| Crystal | Space group | Case | Method | Remark | Result |
|---|---|---|---|---|---|
| Al2CS | R3m | (11-20) surface, 6.9 Å film | DFT-PBEsol | - | CBM depth below vacuum 3.82 eV |
| GeSi2N4 | P2_1/m | (010) surface, film thickness 4.4 Å | DFT-PBEsol | - | CBM depth below vacuum 5.24 eV |
| Ti5NbHf2Si8 | Pmm2 | - | DFT (LDA) | - | N(E) within ~0.4 eV of E_F 0.591 states/eV per atom |
| Sn3CSi20 | P3m1 | - | MACE-MPA-0 (machine-learned potential) | - | bulk elastic modulus 74 GPa |
| ordered Sn0.5Si0.5O2 | Pmn2_1 | (100) surface, film thickness 4.4 Å | DFT-PBEsol | - | IP 6.88 eV |
| HfCoNiSi2 | I-4m2 | (100) surface, 3.7 Å film | DFT-r2SCAN | - | surface energy σ 2.31 J/m2 |
| AlInCs2Br4Cl2 | I4/mmm | (100) surface, film thickness 11.9 Å | DFT-PBEsol | doubtful: the cell's symmetry or starting geometry may have kept it from a lower structure | surface energy σ 0.16 J/m2 |
| MoW2S3Se3 | Cm | - | DFT (LDA) | doubtful | CBM effective mass 0.54 m0 |